Simulation summary

## alpha-quartz germanium dioxide (P3121), Al_Ge–N_O center, charge 0, spin 1, about C1 symmetry, nucleus: Ge with 3 O at 1.73 Å and 1 N at 1.88 Å, 1.88 Å from the atom with the most spin
HSE06 results
⁷³Ge quadrupolar coupling constant: -23.4 MHz
quadrupole asymmetry parameter: 0.43
integrated spin magnetization in the atom's Voronoi volume: 0.001 electrons
spin-up minus spin-down s occupation in the atom's PAW sphere: -0.009 electrons
local p-channel spin population (PAW-sphere projection): -0.019 electrons
integrated d spin density inside the atomic PAW sphere: 0.012 electrons